Simulation summary

monoclinic Ga2Al4N5As (#8) was studied in r²SCAN, where its avg. NN distance at the N site (4 neighbors) equals 1.949 Å.
monoclinic In2Ga2N2AsSb (#5) was studied in r²SCAN, where its avg. NN distance at the N site (4 neighbors) equals 2.114 Å.
monoclinic SrSnN2O8 (#12) was studied in HSE, where its avg. NN distance at the N site (4 neighbors) equals 1.365 Å.
Within r²SCAN, monoclinic GaAl7N2As6 (#6) is found to have an avg. NN distance at the N site (4 neighbors) of 2.085 Å.
Al7P2N3Sb2 (Cm) was studied in r²SCAN, where its avg. NN distance at the N site (4 neighbors) equals 1.969 Å.